As2 Cr1 K1 O7 (C2, no. 5)
functional: PBEsol
largest single-site spin moment (m_max): 2.766 μ_B